Crystal	Case	Method	Remark	Distance from the attacked Al to the leaving N [Å]	Distance from the attacked Al to the molecule's N [Å]	Distance from the molecule's N to the transferred H [Å]	Distance from the leaving N to the transferred H [Å]
Al₃O₃N in non-crystalline form	reaction Al-N + NH3 → Al-NH2 + H-N of one molecule with one Al-N bond, at one 1.91 Å bond picked as typical, with the attacked Al bonded to 1 O and 3 N, and the leaving N to 4 Al at angles of 87°, 113° and 114° to the bond, with the molecule beside it, before it reacts	r2SCAN+rVV10	a learned potential made the glass; other bonds change too	1.93	3.79	1.02	3.17